{"compound": "an O vacancy near the interface of SiO2 on the polar faces of 4H-SiC", "system": "3.1 Å into the amorphous SiO2 from interface 1, the Si face, (0001), of 4H-SiC against SiO2, at a site bonded to 2 Si", "method": "r2SCAN", "remark": "one site in one model; a metastable level in HSE06; the same calculation in HSE06 missed its lab check", "transition level above valence band of 4H-SiC (+2/+1) [eV]": 0.63}